DFT results

* HCl on Cl-covered, Si-terminated TiSi₂(111) (C54 phase, Cl coverage 7.3 nm⁻²), surface cell area 1.36 nm²: r2SCAN+rVV10//rev-vdW-DF2 (remark: the same calculation in rev-vdW-DF2 missed its lab check on clean surfaces; the surface itself rearranges; the layer rearranges into a lower form than its reference; the layer has a lower arrangement that the search missed; may include a further rebuilding of the surface) binding energy to the surface (negative if bound) -0.27 eV, change in E_ads with respect to the pristine surface (positive = less strongly bound) -0.05 eV
* clean amorphous InGaZnO₄ surface, N atom (bonded to 2 C and Sn, and to In of the surface) of intact adsorbed Sn(NMe2)4, adsorbate coverage of 0.86 per nm²: HSE06 ΔSCF on r2SCAN+rVV10 geometries (remark: its lab check passed, but had no case like this; one small patch, and a learned potential made the glass) N 1s XPS peak position on a binding-energy scale zeroed at the adsorbate-free surface's vacuum level and calibrated with one measured line 404.14 eV
* initially clean Ge(100)-p(2×2) with buckled dimers after adsorption of 9.4 H atoms per nm², 1.28 nm² surface cell: r2SCAN+rVV10 (remark: a rebuilt layer, which a real surface needn't reach; from a provisional projection) H-Ge ICOHP (avg.), added H attached to 1 Ge -6.02 eV, ICOBI-derived mean bond order of H–Ge bonds formed by added H having 1 Ge in the first coordination shell 0.94
* amorphous In-Ga-Zn oxide (In:Ga:Zn = 5:1:3), O atom (bonded to 3 In and 1 Zn at 2.07 to 2.22 Å), defect-free, quenched sample 4: r2SCAN with semicore states (remark: such values missed their lab check; a learned potential made the glass) NQCC C_Q for ¹⁷O -2.34 MHz
* isolated system of one neutral potassium atom and one neutral tin atom, zero of energy at infinitely separated atoms, lowest electronic state obtained: scalar-relativistic PBE0 (remark: not checked against measurements) pair interaction energy at an interatomic distance of 0.6 Å 990.5 eV, pair interaction energy at an interatomic distance of 0.7 Å 583.5 eV, pair interaction energy at an interatomic distance of 0.8 Å 359.6 eV, pair interaction energy at an interatomic distance of 0.9 Å 233.6 eV, pair interaction energy at an interatomic distance of 1 Å 157.4 eV, pair interaction energy at an interatomic distance of 1.1 Å 108.3 eV
* baddeleyite-type hafnium oxide, vanadium hopping between interstitial positions, path: the lowest for long-range travel along one line, charge +2: r2SCAN meta-GGA (remark: a rival form or path lies close; the supercell may bias an open shell's anisotropy; it may have changed its form; not checked against measurements) migration energy at +2% biaxial strain in the (001) plane 2.248 eV
* α-cristobalite SiO2(101) with 4.9 single silanols per nm², band of the umbrella of CH3 bonded to C (6 modes per cell) at the reacting site after the step O-H* + Mo(NtBu)2(NMe2)2 → O-Mo(NtBu)2(NMe2)* + HNMe2, 1.6 nm² cell: r2SCAN+rVV10 (remark: not checked against measurements; the product may have lower forms) IIR per cell (E ⊥ surface) 14 km/mol
* CCNH₂ adsorbed on the Co (0001) facet: r2SCAN+rVV10//rev-vdW-DF2 (remark: the same calculation in rev-vdW-DF2 missed its lab check) formation energy taking CH₄(g), NH₃(g) and H₂(g) as reference states 3.29 eV
* the gas-phase ion-pair formation e⁻ + Nb(SH)5 → Nb(SH)4⁺ + SH⁻ + e⁻: PBE0-D3(BJ)//ωB97X-D3(BJ) (remark: not checked against measurements) thermochemical threshold at 0 K 7.14 eV
* vacant O site with H introduced at the defect near the boundary between Si₄O₅N₂ and (001)-oriented Si, distance from interface 1 into the amorphous Si₄O₅N₂: 0.3 Å: TASK (remark: one site in one model; the same calculation in HSE06 missed its lab check) +1/0 trap level above the silicon valence band edge 0.50 eV
* 3R-molybdenum disulfide in R3m, phosphorus atom occupying a molybdenum lattice site: HSE06 hybrid DFT (remark: this method missed its lab check on levels) emission FWHM at 300 K for electron capture in charge state 0 0.17 eV
* BiAlO₃ in its perovskite form, single-domain R3c phase at 0 K, strain fixed at the stress-free geometry, pseudocubic a ≤ b ≤ c: r2SCAN+rVV10 with PBEsol's Born charges and ε∞ (remark: not checked against measurements; the cell is polar, so this may be a frozen ferroelectric's response) a-axis static dielectric constant 53.8, static κ along the b axis 53.8, c-axis static κ 53.8
* the gas-phase dissociation SbOF3⁻ → SbOF2⁻ + F: ωB97M-V//ωB97X-D3(BJ) (remark: not checked against measurements) E_diss at 0 K 2.66 eV
* non-crystalline Al₂O₃ with 7.2 surface OH groups per square nanometer, reaction Mo(cht)(CO)3 → Mo(cht)(CO)2* + CO (Mo(cht)(CO)3 = tricarbonyl(cycloheptatriene)molybdenum) at a full inhibitor layer of acetylacetone (enol) (bound by Hacac + OH* → C5H7O2* + H2O; 3.6 per nm²), less one molecule per cell,, 1.11 nm² supercell: optB88-vdW//r2SCAN+rVV10 (remark: not checked against measurements; a lower path may exist; an unconfirmed saddle; one patch of a glass that a learned potential made; the slab has a lower form) TS energy relative to separated reactants 1.90 eV, activation energy Ea referenced to the adsorbed state 2.80 eV, ΔETS = ETS(with inhibitor) − ETS(without inhibitor), best site on each surface 1.75 eV
* beta-silicon nitride in P6₃/m, niobium atom occupying a silicon lattice site, net spin moment: 1 μB for charge -2, 0 μB for charge -3: r2SCAN meta-GGA (remark: one charge is never the lowest (negative U); one charge would lose its carrier to a band) offset ΔQ of the potential energy curve minima for charge states -2 and -3 5.73 amu^½ Å, peak atomic displacement for the -2/-3 charge-state pair 0.76 Å
* the gas-phase dissociative electron attachment e⁻ + Mo(NtBu)2Me2 → Mo(NtBu)Me2 + NtBu⁻: r2SCAN-D4//ωB97X-D3(BJ) (remark: not checked against measurements; the double hybrid and the other functionals disagree) thermochemical threshold at 0 K 4.79 eV